Simulation summary

formula, theory, remark, "log10 of the backward rate constant in s⁻¹ (300 °C, per site at unit coverages)"
reaction of adsorbed IrCl₃ with adsorbed Si(CH₃)₃ to form adsorbed IrCl₂ and SiCl(CH₃)₃ on Ir(111), harmonic transition-state theory on RPBE//rev-vdW-DF2, a bond is so stretched that an adsorbate may be little more than its pieces, -3.0
reaction H₂O* + Cl* → HCl* + OH* on Al-terminated RuAl(100), harmonic transition-state theory on r2SCAN+rVV10//rev-vdW-DF2, the same calculation in rev-vdW-DF2 missed its lab check on barriers, 12.6
surface reaction H₂O(ads) + F(ads) → HF(ads) + OH(ads) on Mo(111), harmonic transition-state theory on RPBE//rev-vdW-DF2, -, 11.2
"O-transfer step from adsorbed RuO(CH₂CHCHCH₂) to the Ru(101̄5) surface, RuO(CH₂CHCHCH₂)* → Ru(CH₂CHCHCH₂)* + O*", harmonic transition-state theory on rev-vdW-DF2, this method missed its lab check on barriers, 6.0